DFT results

LaHoPdTe3 in P21/m by r²SCAN+rVV10 => L* value 70, a* value -1, yellowness (b*) 1, colour coordinate C* (CIELAB) 2